Computed values

* tetragonal titanium(II) telluride (I41md, no. 109): HSE12 computed energy gap between occupied and unoccupied states 0.068 eV
* TiCoCuSn (F-43m), Bi substituting for Sn, 1 in 8: r2SCAN+rVV10 (remark: doubtful: the moment doesn't fit the electron count, so bands are partly filled on this k-mesh) computed energy gap between occupied and unoccupied states 0.000 eV
* kesterite copper zinc tin selenide (I-4, no. 82): PBE0 computed energy gap between occupied and unoccupied states 1.405 eV
* tetragonal iron digermanide (P42/mnm, no. 136), neutral V(Ge) defect, 24-atom supercell: GGA-PBEsol (remark: doubtful: the moment doesn't fit the electron count, so bands are partly filled on this k-mesh) computed energy gap between occupied and unoccupied states 0.000 eV
* trigonal Bi2Sb4Te9 (P3m1, no. 156), neutral V(Sb) defect (site 4 of 4), 45-atom supercell: HSE06+D3(BJ) computed energy gap between occupied and unoccupied states 0.000 eV
* rhombohedral RbPt2S3 (R-3m, no. 166), Ag(Pt) defect (6-fold site), on 1 of 8 sublattice sites: HSE06 hybrid DFT (remark: doubtful: a missing or small moment may come from starting with too little spin, or none) computed energy gap between occupied and unoccupied states 0.000 eV
* tetragonal CaTaNO2 (I4/mcm, no. 140), W(Ta) defect, on 1 of 8 sublattice sites: HSE06 hybrid DFT computed energy gap between occupied and unoccupied states 0.000 eV
* rhombohedral YSb15 (R3m, no. 160): HSE06 hybrid DFT computed energy gap between occupied and unoccupied states 0.071 eV
* rhombohedral MgGa2Te4 (R-3m, no. 166), I(Te) defect (3-fold site), doped with 25% iodine: rVV10 computed energy gap between occupied and unoccupied states 0.000 eV
* trigonal ordered Sn0.4375Ge0.5625 (P3m1, no. 156): HSE06 hybrid DFT computed energy gap between occupied and unoccupied states 0.042 eV
* orthorhombic Sc2InF7 (Cmmm, no. 65), neutral F(i) defect, 30-atom supercell: HISS computed energy gap between occupied and unoccupied states 2.553 eV, total spin magnetic moment of the cell 1 Bohr magnetons, max. atomic spin moment ms 0.279 Bohr magnetons
* monoclinic In2Ga2Al3N7 (Cm, no. 8), Mg(Al) defect (site 3 of 3), on 1 of 6 sublattice sites: DD-r2SCANH computed energy gap between occupied and unoccupied states 0.000 eV, max. atomic spin moment ms 0.185 Bohr magnetons